1. reduced-density amorphous InGaZnO4 (ρ = 5.53 g cm⁻³), O atom (bonded to 1 In, 1 Ga and 1 Zn; 3.21 Å from the defect) at interstitial H (charge +1; as a hydroxyl; nearest metals Ga at 2.4 Å, In at 2.7 Å, Ga at 2.8 Å, Zn at 2.9 Å and In at 3.5 Å): HSE06 on r²SCAN geometries (remark: such values missed their lab check; a learned potential made the glass) ¹⁷O quadrupole coupling C_Q (eQV_zz/h) 4.68 MHz
2. clean Mo(110), reaction C2H3O* → CH3* + CO* at a full inhibitor layer of acetic acid (bound by AcOH → C2H3O* + O* + ½ H2; 3.9 per nm²), 1.54 nm² cell: rev-vdW-DF2//r²SCAN+rVV10 (remark: r2SCAN+rVV10 missed its lab check on layers' densities and losses; the products may lie far above their lowest places) reaction energy ΔE, products in the adsorbed state 1.02 eV